With r2SCAN with spin–orbit coupling, we obtain for Rb<sub>2</sub>Th(BO<sub>3</sub>)<sub>2</sub> in R-3m, No. 166 a r2SCAN gap with SOC of 4.67 eV.

Calculations on RbAc(SO4)2 in P-1 with r2SCAN with spin–orbit coupling yield a r2SCAN gap with SOC of 6.65 eV.

With r2SCAN with spin–orbit coupling, we obtain for triclinic C3H10BaNO9P3 in #2 a r2SCAN gap with SOC of 6.51 eV.

Calculations on CsNaPbF6 in P312 with r2SCAN with spin–orbit coupling yield a r2SCAN gap with SOC of 4.51 eV.

With r2SCAN with spin–orbit coupling, we obtain for Rb<sub>3</sub>HIBr in C2/m, No. 12 a r2SCAN gap with SOC of 3.01 eV.

Calculations on Ba<sub>7</sub>Cu<sub>3</sub>H<sub>17</sub> in P31c, No. 159 with r2SCAN with spin–orbit coupling yield a r2SCAN gap with SOC of 1.85 eV.

Calculations on SrAl<sub>4</sub>O<sub>7</sub> in C2/c, No. 15 with r2SCAN with spin–orbit coupling yield a r2SCAN gap with SOC of 4.48 eV. When SrAl4O7 (C2/c) is measured, the optical gap is 5.11 eV (powder, doped with 15% Dy3+, combustion synthesis, UV absorption).

Calculations on Cs<sub>5</sub>NaBr<sub>6</sub> in C2/m, No. 12 with r2SCAN with spin–orbit coupling yield a r2SCAN gap with SOC of 4.65 eV.

Calculations on SrCa<sub>5</sub>Se<sub>6</sub> in C2/m, No. 12 with r2SCAN with spin–orbit coupling yield a r2SCAN gap with SOC of 2.38 eV.

With r2SCAN with spin–orbit coupling, we obtain for Fr<sub>3</sub>LaF<sub>6</sub> in C2/m, No. 12 a r2SCAN gap with SOC of 5.72 eV.

Calculations on BiSnF<sub>5</sub> in C2/c, No. 15 with r2SCAN with spin–orbit coupling yield a r2SCAN gap with SOC of 2.72 eV.

With r2SCAN with spin–orbit coupling, we obtain for GeSeS in P2<sub>1</sub>/c, No. 14 a r2SCAN gap with SOC of 1.96 eV.

With r2SCAN with spin–orbit coupling, we obtain for ordered SrSe<sub>0.25</sub>S<sub>0.75</sub> in P4/mmm, No. 123 a r2SCAN gap with SOC of 2.67 eV.

Calculations on hexagonal InGaO<sub>3</sub> with r2SCAN with spin–orbit coupling yield a r2SCAN gap with SOC of 2.22 eV. Measurements on InGaO3 (β-Ga2O3 type, C2/m) find a band gap of 3.3 eV (approximate).

Calculations on NaCoSeS in R3m with r2SCAN with spin–orbit coupling yield a r2SCAN gap with SOC of 0.84 eV.

Calculations on Na<sub>2</sub>BaV<sub>2</sub>O<sub>7</sub> in R32, No. 155 with r2SCAN with spin–orbit coupling yield a r2SCAN gap with SOC of 3.99 eV.